Relaxed structures from a DFT study of a C vacancy near the interface of SiO2 on the polar faces of 4H-SiC (model 3)

They can include metastable forms and reference structures, such as a clean host or a free molecule. Learned potentials proposed many of the starting structures, and made any amorphous part.

A periodic cell (C90H8O62Si119, charge -1, net moment 1 μB), relaxed in HSE06:
279
Lattice="11.0972 0 0 -0.4268 11.089 0 -0.2774 0.1456 26.3739" pbc="T T T"
C 3.32 7.431 0.547
C 4.141 4.455 0.608
C 8.06 0.762 0.694
C 5.053 1.499 0.714
C 7.154 3.734 0.691
C 5.541 9.618 0.688
C 0.069 0.017 0.791
C 1.978 2.137 0.81
C 10.153 2.979 0.759
C 1.174 5.177 0.76
C 9.317 5.935 0.8
C 6.347 6.678 0.765
C 0.358 8.136 0.792
C 2.446 10.374 0.836
C 8.557 8.952 0.854
Si 9.8 1.231 1.314
Si 6.758 1.999 1.332
Si 3.734 2.715 1.269
Si 8.87 4.213 1.342
Si 5.869 4.953 1.316
Si 2.889 5.701 1.263
Si 5.044 7.906 1.296
Si 2.076 8.604 1.323
Si 4.213 10.859 1.295
Si 0.748 3.459 1.381
Si -0.084 6.422 1.377
Si 8.06 7.175 1.373
Si 7.209 10.154 1.391
Si 10.283 9.411 1.474
Si 1.654 0.473 1.689
C 9.753 1.245 3.227
C 6.746 2 3.214
C 3.738 2.727 3.186
C 8.869 4.213 3.23
C 5.875 4.955 3.2
C 2.911 5.684 3.167
C 8.044 7.192 3.249
C 5.05 7.909 3.185
C 2.127 8.574 3.158
C 4.196 10.867 3.197
C 0.763 3.456 3.261
C -0.082 6.427 3.251
C 7.202 10.14 3.256
C 10.248 9.391 3.359
C 1.639 0.451 3.497
Si 5.448 3.234 3.835
Si 2.474 3.972 3.841
Si 4.598 6.195 3.828
Si 1.639 6.901 3.842
Si 3.78 9.137 3.829
Si 6.322 0.275 3.86
Si 3.361 1.015 3.924
Si 0.337 1.74 3.948
Si 8.457 2.487 3.855
Si 10.581 4.711 3.877
Si 7.59 5.457 3.851
Si 9.752 7.672 3.915
Si 6.747 8.411 3.856
Si 8.923 10.623 3.909
Si 0.925 9.709 4.044
C 6.294 0.297 5.748
C 8.431 2.517 5.748
C 5.437 3.261 5.728
C 2.458 4.011 5.738
C 7.571 5.48 5.741
C 4.579 6.223 5.72
C 1.597 6.967 5.725
C 6.71 8.431 5.744
C 3.726 9.189 5.713
C 3.321 1.058 5.796
C 0.312 1.793 5.814
C 10.567 4.747 5.765
C 9.711 7.709 5.791
C 8.858 10.658 5.787
Si 1.875 8.838 6.159
Si 5.856 4.992 6.345
Si 9.707 1.29 6.395
Si 6.714 2.025 6.352
Si 3.727 2.779 6.375
Si 0.754 3.518 6.392
Si 8.859 4.252 6.36
Si 2.867 5.751 6.357
Si -0.096 6.488 6.378
Si 8.004 7.215 6.371
Si 4.983 7.954 6.351
Si 7.15 10.15 6.375
Si 4.149 10.896 6.372
Si 1.566 0.506 6.478
Si 10.181 9.47 6.472
C 6.701 2.035 8.235
C 8.854 4.266 8.242
C 5.842 5.005 8.231
C 2.856 5.756 8.249
C 4.977 7.96 8.24
C 1.954 8.752 8.183
C 9.696 1.299 8.271
C 3.714 2.8 8.257
C 0.744 3.541 8.282
C -0.11 6.503 8.273
C 7.987 7.222 8.255
C 7.129 10.157 8.263
C 4.135 10.911 8.258
C 1.579 0.61 8.366
C 10.094 9.446 8.359
Si 7.136 3.773 8.827
Si 3.244 7.499 8.843
Si 7.988 0.798 8.861
Si 4.978 1.556 8.863
Si 2.021 2.32 8.933
Si 10.13 3.023 8.874
Si 4.128 4.521 8.874
Si 1.156 5.27 8.901
Si 9.28 6.003 8.872
Si 6.276 6.736 8.852
Si 0.301 8.234 8.921
Si 8.408 8.934 8.93
Si 5.414 9.681 8.871
Si 2.418 10.43 8.893
Si 10.966 0.082 8.953
C 7.979 0.79 10.735
C 4.968 1.559 10.75
C 7.138 3.777 10.692
C 6.287 6.74 10.732
C 2.025 2.326 10.843
C 10.127 3.016 10.755
C 4.12 4.52 10.77
C 1.15 5.27 10.804
C 9.294 6.008 10.76
C 3.258 7.474 10.785
C 8.42 8.924 10.845
C 5.415 9.675 10.759
C 2.429 10.429 10.801
C 10.954 0.093 10.86
C 0.312 8.237 10.855
Si 6.696 2.043 11.27
Si 8.858 4.271 11.297
Si 5.849 5.011 11.286
Si 1.584 0.588 11.429
Si 9.64 1.318 11.428
Si 0.716 3.547 11.407
Si 2.845 5.739 11.445
Si -0.11 6.508 11.449
Si 7.993 7.18 11.425
Si 4.987 7.944 11.359
Si 7.125 10.16 11.38
Si 4.143 10.915 11.376
Si 3.739 2.81 11.461
Si 2.021 8.726 11.474
Si 10.121 9.46 11.506
C 6.692 2.024 13.081
C 8.884 4.283 13.121
C 5.833 5.014 13.103
C 4.998 7.905 13.241
C 1.585 0.62 13.317
C 0.684 3.551 13.29
C 7.113 10.136 13.256
C 4.167 10.911 13.264
C 9.584 1.331 13.356
C 3.777 2.813 13.443
C 2.841 5.709 13.415
C -0.085 6.518 13.376
C 8.001 7.129 13.352
C 2.057 8.751 13.417
C 10.131 9.487 13.472
Si 6.3 0.361 13.759
Si 0.217 1.825 13.832
Si 8.257 2.685 13.844
Si 4.609 6.164 13.84
Si 6.713 8.375 13.818
Si 3.34 1.053 13.905
Si 5.627 3.33 13.87
Si 10.489 4.791 13.877
Si 7.511 5.291 13.861
Si 3.831 9.187 13.942
Si 2.369 3.945 14.021
Si 1.629 7.026 14.019
Si 9.688 7.71 14.001
Si 8.753 10.686 13.985
Si 0.784 10.023 14.054
C 7.138 3.76 15.085
O 6.429 0.582 15.378
O 0.078 1.895 15.447
O 6.68 8.265 15.445
O 3.406 0.87 15.53
O 10.187 4.857 15.513
O 4.833 5.951 15.455
H 9.666 7.676 15.484
O 4.207 9.16 15.577
O 8.435 10.691 15.622
O 2.037 3.666 15.659
O 1.766 7.22 15.661
O 0.995 10.273 15.704
H 7.141 3.754 16.17
Si 7.087 11.112 16.433
Si 1.007 2.676 16.502
Si 5.527 8.755 16.465
Si 2.38 0.195 16.578
Si 4.698 6.053 17.049
Si 10.507 4.909 17.091
Si 1.86 6.776 17.21
O 1.694 1.476 17.323
O 6.276 9.959 17.255
O 7.894 1.198 17.456
O 0.006 3.461 17.502
O 0.575 5.909 17.486
O 3.166 5.882 17.473
O 5.195 7.541 17.48
O 5.498 4.871 17.788
O 2.701 10.555 17.8
O 9.329 5.505 18.036
O 1.838 7.861 18.411
Si 7.605 1.663 18.951
O 7.049 3.179 18.993
Si 5.741 4.11 19.19
O 10.533 7.653 19.438
Si 2.594 10.539 19.411
Si 9.644 6.281 19.451
O 4.489 3.184 19.633
O 6.525 0.692 19.682
Si 0.936 8.22 19.72
O 8.999 1.567 19.769
O 1.181 9.83 19.844
O 3.85 9.625 19.893
O 8.199 6.708 20.009
O 3.088 0.943 20.051
O 6.019 5.227 20.32
O 10.42 5.185 20.371
O 5.9 7.88 20.484
Si 3.863 2.184 20.755
Si 6.794 6.568 20.776
Si 4.795 8.939 21.012
O 1.392 7.617 21.163
Si 6.289 0.605 21.293
Si 9.076 1.645 21.377
O 5.039 1.548 21.67
O 2.924 3.042 21.739
O 5.591 10.162 21.73
O 9.475 3.136 21.79
Si 10.366 4.471 21.818
O 10.131 0.609 22.009
O 7.618 1.227 21.969
O 3.841 8.119 22.011
O 2.823 5.683 22.07
Si 2.507 7.259 22.284
O 0.713 4.155 22.437
O 7.12 6.4 22.354
Si 2.314 4.248 22.618
O 9.61 5.483 22.795
O 8.836 9.593 23.302
Si 8.238 5.979 23.434
Si 9.545 11.038 23.472
O 2.084 7.563 23.848
O -0.088 11.067 24.141
O 2.719 4.17 24.195
O 8.701 7.244 24.302
O 9.043 0.78 24.48
O 7.692 4.931 24.498
O 6.525 8.631 24.546
Si 8.13 8.716 24.465
O 5.27 4.011 24.631
O 7.225 2.42 24.679
O 4.139 6.337 24.731
O 4.033 9.055 24.678
O 5.975 11.101 24.693
Si 3.244 7.672 25.038
Si 3.937 4.766 25.116
Si 7.62 0.972 25.221
Si 6.762 3.84 25.219
Si 5.431 9.657 25.215
Si 0.849 0.385 25.614
O 1.38 1.952 25.779
O 8.617 9.373 25.845
O 1.779 10.556 25.802
H 4.779 1.641 25.991
H 9.917 3.145 26.037
H 0.832 5.298 26.038
H 6.102 6.817 26.046
H 9.057 6.097 26.085
H 0.022 8.309 26.072

A periodic cell (C90H8O62Si119, charge -2), relaxed in HSE06:
279
Lattice="11.0972 0 0 -0.4268 11.089 0 -0.2774 0.1456 26.3739" pbc="T T T"
C 3.308 7.442 0.545
C 4.133 4.471 0.605
C 8.055 0.767 0.695
C 5.049 1.509 0.709
C 7.147 3.743 0.693
C 5.534 9.624 0.685
C 0.062 0.024 0.77
C 1.972 2.152 0.777
C 10.146 2.984 0.76
C 1.165 5.185 0.758
C 9.307 5.939 0.797
C 6.332 6.687 0.76
C 0.349 8.14 0.772
C 8.541 8.959 0.833
C 2.441 10.385 0.814
Si 9.799 1.235 1.316
Si 6.752 2.006 1.338
Si 3.728 2.727 1.26
Si 8.864 4.219 1.348
Si 5.859 4.965 1.32
Si 2.877 5.715 1.271
Si 5.029 7.917 1.306
Si 2.062 8.619 1.319
Si 4.206 10.868 1.294
Si 0.744 3.465 1.379
Si -0.093 6.43 1.377
Si 8.046 7.181 1.365
Si 10.266 9.412 1.445
Si 7.203 10.157 1.395
Si 1.656 0.494 1.658
C 2.108 8.596 3.146
C 9.758 1.242 3.227
C 6.746 2.005 3.216
C 3.736 2.747 3.174
C 8.865 4.213 3.233
C 5.865 4.966 3.2
C 2.895 5.706 3.169
C -0.092 6.432 3.245
C 8.024 7.194 3.238
C 5.028 7.925 3.189
C 4.192 10.877 3.19
C 0.762 3.461 3.258
C 10.221 9.384 3.307
C 7.198 10.142 3.258
C 1.649 0.485 3.445
Si 5.447 3.244 3.833
Si 2.471 3.99 3.843
Si 4.582 6.211 3.834
Si 6.321 0.275 3.863
Si 3.367 1.034 3.91
Si 0.352 1.736 3.943
Si 8.463 2.481 3.858
Si 10.581 4.713 3.879
Si 7.581 5.458 3.851
Si 1.619 6.936 3.868
Si 9.735 7.668 3.903
Si 6.729 8.413 3.859
Si 3.747 9.155 3.856
Si 8.932 10.608 3.906
Si 0.886 9.754 3.982
C 5.458 3.272 5.727
C 2.463 4.03 5.739
C 7.559 5.456 5.741
C 4.563 6.236 5.724
C 1.558 7.018 5.729
C 6.69 8.423 5.747
C 3.669 9.223 5.717
C 6.331 0.289 5.75
C 3.393 1.109 5.778
C 0.371 1.722 5.816
C 8.461 2.486 5.75
C 10.574 4.709 5.766
C 9.655 7.628 5.776
C 8.942 10.595 5.791
Si 1.581 9.097 6.216
Si 6.733 2.019 6.349
Si 5.845 5.001 6.343
Si 4.928 7.986 6.345
Si 9.754 1.243 6.392
Si 3.75 2.81 6.37
Si 0.773 3.483 6.387
Si 8.864 4.231 6.356
Si 2.832 5.802 6.351
Si -0.096 6.469 6.368
Si 7.97 7.188 6.368
Si 7.189 10.13 6.371
Si 4.167 10.89 6.362
Si 1.729 0.467 6.477
Si 10.238 9.295 6.485
C 6.708 2.032 8.235
C 8.855 4.258 8.242
C 5.838 5.006 8.233
C 4.966 7.963 8.245
C 9.708 1.286 8.27
C 3.719 2.805 8.258
C 0.748 3.533 8.282
C 2.849 5.764 8.252
C -0.115 6.497 8.275
C 7.978 7.213 8.258
C 1.955 8.749 8.266
C 7.135 10.15 8.264
C 4.138 10.913 8.261
C 1.597 0.61 8.377
C 10.086 9.424 8.38
Si 7.135 3.771 8.823
Si 6.266 6.739 8.849
Si 10.979 0.065 8.941
Si 7.995 0.791 8.855
Si 4.981 1.554 8.858
Si 2.026 2.316 8.935
Si 10.135 3.014 8.868
Si 4.122 4.528 8.87
Si 1.154 5.269 8.895
Si 9.278 5.998 8.867
Si 3.23 7.511 8.854
Si 0.309 8.227 8.943
Si 8.407 8.926 8.935
Si 5.412 9.68 8.866
Si 2.423 10.419 8.914
C 7.982 0.785 10.734
C 7.138 3.775 10.693
C 6.285 6.738 10.735
C 4.97 1.558 10.752
C 10.129 3.01 10.755
C 4.119 4.519 10.772
C 1.149 5.266 10.807
C 9.292 6.003 10.762
C 3.262 7.466 10.806
C 5.416 9.673 10.764
C 2.435 10.432 10.827
C 10.961 0.084 10.86
C 2.028 2.325 10.85
C 0.308 8.227 10.882
C 8.416 8.917 10.855
Si 6.699 2.04 11.265
Si 8.859 4.267 11.294
Si 5.847 5.009 11.284
Si 1.588 0.585 11.432
Si 9.646 1.31 11.42
Si 0.718 3.543 11.406
Si 2.845 5.737 11.446
Si 7.991 7.174 11.424
Si 4.986 7.941 11.362
Si 7.124 10.156 11.38
Si 4.146 10.914 11.381
Si 3.741 2.809 11.458
Si -0.112 6.502 11.454
Si 2.022 8.722 11.478
Si 10.121 9.453 11.509
C 6.694 2.02 13.08
C 8.886 4.278 13.122
C 5.834 5.011 13.104
C 5.002 7.905 13.249
C 1.585 0.617 13.326
C 0.684 3.546 13.294
C 7.114 10.135 13.261
C 4.171 10.909 13.274
C 9.586 1.327 13.355
C 3.778 2.81 13.448
C 2.841 5.704 13.424
C -0.086 6.51 13.385
C 8.001 7.124 13.357
C 2.058 8.748 13.43
C 10.13 9.484 13.481
Si 6.302 0.359 13.761
Si 0.217 1.821 13.833
Si 8.259 2.68 13.841
Si 4.609 6.162 13.838
Si 6.715 8.373 13.82
Si 3.34 1.051 13.907
Si 5.628 3.327 13.868
Si 10.491 4.786 13.878
Si 7.512 5.287 13.859
Si 3.832 9.185 13.947
Si 2.369 3.942 14.023
Si 1.628 7.021 14.021
Si 9.688 7.705 14.003
Si 8.755 10.683 13.986
Si 0.784 10.019 14.057
C 7.139 3.755 15.085
O 6.429 0.583 15.382
O 3.405 0.87 15.536
O 0.073 1.892 15.45
O 10.193 4.853 15.52
O 4.833 5.953 15.458
H 9.665 7.669 15.488
O 6.687 8.267 15.45
O 4.209 9.156 15.586
O 8.437 10.693 15.627
O 2.034 3.662 15.667
O 1.754 7.21 15.67
O 0.993 10.27 15.713
H 7.143 3.749 16.169
Si 7.088 11.113 16.432
Si 1.003 2.672 16.502
Si 5.533 8.755 16.466
Si 2.378 0.194 16.578
Si 4.7 6.057 17.048
Si 10.51 4.902 17.094
Si 1.857 6.771 17.216
O 1.69 1.473 17.328
O 6.279 9.96 17.26
O 7.892 1.199 17.459
O 0.001 3.452 17.508
O 0.582 5.892 17.51
O 3.17 5.889 17.484
O 5.205 7.54 17.486
O 5.496 4.87 17.786
O 2.701 10.556 17.802
O 9.33 5.505 18.036
O 1.831 7.862 18.413
Si 7.599 1.664 18.951
O 7.043 3.18 18.997
Si 5.734 4.111 19.187
Si 9.641 6.281 19.45
O 10.525 7.657 19.439
Si 2.589 10.541 19.411
O 4.483 3.184 19.63
O 6.519 0.694 19.682
Si 0.93 8.222 19.721
O 8.993 1.574 19.771
O 1.175 9.833 19.843
O 3.845 9.627 19.897
O 8.193 6.705 20.006
O 3.08 0.945 20.053
O 6.008 5.23 20.316
O 10.418 5.188 20.373
O 5.899 7.882 20.49
Si 3.855 2.187 20.754
Si 6.789 6.566 20.777
Si 4.79 8.94 21.015
O 1.385 7.623 21.165
Si 6.282 0.609 21.294
Si 9.068 1.654 21.379
O 5.03 1.55 21.669
O 2.919 3.049 21.736
O 5.587 10.166 21.729
O 9.465 3.146 21.79
Si 10.363 4.477 21.821
O 10.121 0.614 22.004
O 7.608 1.24 21.966
O 3.835 8.12 22.009
O 2.81 5.688 22.066
Si 2.499 7.265 22.29
O 0.709 4.153 22.436
O 7.117 6.387 22.351
Si 2.31 4.253 22.622
O 9.612 5.495 22.794
O 8.807 9.603 23.283
Si 8.235 5.979 23.437
Si 9.528 11.042 23.469
O 2.071 7.574 23.847
O -0.102 11.063 24.127
O 2.721 4.177 24.192
O 8.684 7.255 24.291
Si 8.1 8.724 24.446
O 9.029 0.797 24.468
O 7.702 4.92 24.494
O 6.495 8.626 24.519
O 5.27 4.038 24.627
O 7.2 2.42 24.682
O 4.123 6.352 24.718
O 4.015 9.068 24.674
O 5.974 11.098 24.687
Si 3.231 7.684 25.045
Si 3.934 4.783 25.121
Si 7.611 0.975 25.227
Si 6.756 3.845 25.227
Si 5.418 9.659 25.216
Si 0.842 0.396 25.598
O 1.366 1.969 25.743
O 8.575 9.395 25.818
O 1.777 10.573 25.777
H 4.78 1.65 25.986
H 9.908 3.149 26.037
H 0.826 5.307 26.035
H 6.076 6.827 26.041
H 9.051 6.094 26.083
H 0.021 8.298 26.051
